DFT results

Calculations on VWSTe3 (P3m1, #156) ((0001)-layered antiferromagnetic order) with rev-vdW-DF2 yield a volume of 23.2 Å³ per atom.